First-principles data

LiBSe₂ (P3m1), -1.5% equibiaxial strain in (0001)
functional: DFT-LDA
remark: without LO-TO splitting
highest Γ-point phonon frequency: 801 cm-1

willemite-II Si₃N₄ (I-43d)
functional: DFT-LDA
remark: doubtful: it includes the strain energy of another functional's geometry
energy per atom referenced to the P63/m structure: 61.34 meV atom⁻¹

Mg₃ScGaO₆ (magnesium scandium gallium oxide) (R3m), shear strain of +2.25% between the [1-100] and [0001] directions
functional: PET-OMat-S (machine-learned potential)
strain energy: 1.148 meV atom⁻¹
shear stress component: 1.353 GPa

TiWN₂ (titanium tungsten nitride) (R-3m), 16 GPa
functional: DFT (PBEsol)
density of states within about 0.2 eV of the Fermi energy: 0.487 states/eV per atom

Mg₂C (magnesium carbide) (Fm-3m)
functional: AM05
computed VBM–CBM gap: 0.64 eV

ZnSnN₂ (zinc tin nitride) (P2₁/c)
functional: SevenNet-l3i5 (machine-learned potential)
G_VRH: 48.45 GPa
VRH-averaged elastic modulus E: 128.3 GPa
energy per atom referenced to the Ima2 structure: -296.0 meV atom⁻¹
ν (Hill average): 0.324
longitudinal acoustic velocity (polycrystalline average): 5.560 km s⁻¹
polycrystalline transverse sound velocity: 2.835 km s⁻¹

Hf₂Ti₅N₇ (hafnium titanium nitride) (C2/m), 52% unlike-species pairs, C2/m ordering
functional: r2SCAN meta-GGA
formation enthalpy: -1.96 eV/atom

SnGe₆Pb (Pm), (100) in-plane biaxial strain of +2%, no out-of-plane cell relaxation
functional: DFT (PBE)
strain energy: 7.306 meV atom⁻¹
avg. in-plane stress (+ = tension): 2.138 GPa

Na₂NiCoAs₂ (sodium nickel cobalt arsenide) (P-4m2), -2.25% equibiaxial strain in (110)
functional: WC
density of states within about 0.2 eV of the Fermi energy: 0.684 states/eV per atom
spin polarization around the Fermi energy: -3.51 %
maximum site-projected spin moment: 1.125 μB

GeSiO₄ (P2₁/c), uniaxial [100] strain of +1%
functional: rigid-ion Morse (force field)
volume per atom: 8.9 A^3/atom

NbVO4 (Cmmm)
functional: DFT (PBEsol)
remark: not the ground state
a: 6.551 Å
b: 6.636 Å
cell parameter along the c axis: 2.965 Å
crystallographic density D_x: 5.356 g cm⁻³
mean nearest-neighbour distance: 1.967 Å
minimum distance from O to its nearest neighbors: 1.959 Å

Pd₂Ni₆GeSi₇ (Pm), uniaxial [010] strain of -2.25%
functional: DFT (PBEsol)
remark: doubtful
strain energy: 1.939 meV atom⁻¹